First-principles data

| compound | symmetry | functional | result |
|---|---|---|---|
| SnGeO3 | R-3 | phonons at Γ and the response to a field (r2SCAN+rVV10) | εs (AMSET input) 9.8; effective polar phonon frequency in energy units 67 meV |
| W2C | Pbcn | Eliashberg theory (on r2SCAN's linear response, with PBEsol's spin-orbit correction) | coherence length ξ of the defect-free superconductor from r2SCAN, with any correction for spin-orbit interaction 39 nm; electron–phonon coupling constant times mean square phonon energy (r2SCAN, including any spin–orbit correction) 825 meV²; logarithmic average phonon frequency ω_log in r2SCAN, including any spin-orbit correction 18.1 meV |